First-principles data

compound & symmetry & functional & calculated direct gap E$_g$^dir [eV] & measured \\
\hline
beta-trimagnesium diarsenide & P$\bar{3}$m1 & DFT (r2SCAN) & 1.69 & Mg3As2 (cubic, Ia-3): band gap = 2.6 eV \\